Task: estimate the r²SCAN+rVV10 result for the ligand transfer O* + NbF5 → O-NbF4* + F*, which hands F to a top In atom (originally bonded to 5 O) on bare bixbyite In2O3(111) (1.78 nm² cell).
Answer: length of the newly formed F-In bond in the product 2.16 Å and length of the newly formed Nb-O bond in the product 1.70 Å